Calculated properties

SbTe in P-3m1, Ta substituting for Sb (site 1 of 3), 1 in 18 by MN15 => calculated maximum gap around the Fermi energy 1.139 eV, calculated HOMO-LUMO energy gap ΔE$_{HL}$ 1.139 eV, net spin magnetisation per cell 2 Bohr magnetons, maximum spin magnetic moment on a single atom 1.345 Bohr magnetons
ordered W$_{0.5}$Mo$_{0.5}$S$_{1.25}$Se$_{0.75}$ in Cm, #8, vanadium on the molybdenum site (next to 3 S and 3 Se), substitution level 1/4 by HSE06+D3(BJ) => calculated maximum gap around the Fermi energy 0.506 eV, calculated HOMO-LUMO energy gap ΔE$_{HL}$ 0.000 eV
layered hexagonal MgMoN$_{2}$, point defect Cr$_{Mo}$, x_Cr = 12.5% by HSE06 => calculated maximum gap around the Fermi energy 0.743 eV, calculated HOMO-LUMO energy gap ΔE$_{HL}$ 0.743 eV
Sr$_{3}$AsSb in Pmmn, #59, point defect S$_{As}$, substitution level 1/6 by r2SCAN => calculated maximum gap around the Fermi energy 0.968 eV, calculated HOMO-LUMO energy gap ΔE$_{HL}$ 0.000 eV
HfZrN$_{2}$O in I4mm, #107, neutral point defect v$_{O}$, 25-site supercell by r2SCAN => calculated maximum gap around the Fermi energy 1.186 eV, calculated HOMO-LUMO energy gap ΔE$_{HL}$ 0.848 eV
Al$_{2}$S$_{2}$Se in I4$_{1}$md, #109, neutral point defect Se$_{S}$, 40-site supercell by r2SCAN => calculated maximum gap around the Fermi energy 3.341 eV, calculated HOMO-LUMO energy gap ΔE$_{HL}$ 3.341 eV
KNbO3 in Amm2, Rb substituting for K, 1 in 6 by r2SCAN-L => calculated maximum gap around the Fermi energy 2.261 eV, calculated HOMO-LUMO energy gap ΔE$_{HL}$ 2.261 eV
ordered Ga$_{0.75}$Al$_{0.25}$P$_{0.375}$As$_{0.625}$ in Pm, #6, neutral point defect v$_{As}$ (site 1 of 5), 32-site supercell by TASK => calculated maximum gap around the Fermi energy 0.399 eV, calculated HOMO-LUMO energy gap ΔE$_{HL}$ 0.000 eV
LiSrP in P-6m2, Bi substituting for Sr, 1 in 8 by HSE06 => calculated maximum gap around the Fermi energy 0.455 eV, calculated HOMO-LUMO energy gap ΔE$_{HL}$ 0.000 eV
lithium niobite (LiNbO$_{2}$) by RS-DDH => calculated maximum gap around the Fermi energy 2.430 eV, calculated HOMO-LUMO energy gap ΔE$_{HL}$ 2.430 eV
InGa$_{3}$Al$_{3}$N$_{7}$ in R3m, #160, neutral point defect Ga$_{Al}$ (site 3 of 3), 42-site supercell by N12 => calculated maximum gap around the Fermi energy 1.193 eV, calculated HOMO-LUMO energy gap ΔE$_{HL}$ 1.193 eV
ordered Ga$_{0.625}$Al$_{0.375}$Sb in Cm, #8 by PBEsol => calculated maximum gap around the Fermi energy 0.378 eV, calculated HOMO-LUMO energy gap ΔE$_{HL}$ 0.378 eV
Zr2Br3Cl3 in P-62m, I substituting for Cl, 1 in 9 by r2SCAN+rVV10 (remark: doubtful: the cells may differ in a second way, such as a distortion that only some of them made, so their differences needn't come from the stated change) => calculated maximum gap around the Fermi energy 1.339 eV, calculated HOMO-LUMO energy gap ΔE$_{HL}$ 0.348 eV
Zn$_{2}$PBr in P-4m2, #115, neutral point defect v$_{Br}$, 32-site supercell by HSE06 => calculated maximum gap around the Fermi energy 1.280 eV, calculated HOMO-LUMO energy gap ΔE$_{HL}$ 0.143 eV, net spin magnetisation per cell 1 Bohr magnetons, maximum spin magnetic moment on a single atom 0.026 Bohr magnetons
Ca$_{4}$Al$_{6}$O$_{13}$ in I-43m, #217, point defect H$_{O}$ (3-fold site), substitution level 1/26 by HSE06 => calculated maximum gap around the Fermi energy 5.269 eV, calculated HOMO-LUMO energy gap ΔE$_{HL}$ 0.000 eV
NaSrLaF$_{6}$ in P3, #143, point defect O$_{F}$ (next to 8 F, 1 La, 1 Na and 2 Sr), x_O = 16.7% by evGW0@r2SCAN (remark: doubtful) => calculated maximum gap around the Fermi energy 5.673 eV